Calculated properties

crystal & space group & functional & volume [Å³/atom] \\
\hline
rock-salt CsBr & Fm-3m & PBEsol+D3(BJ) & 43.6 \\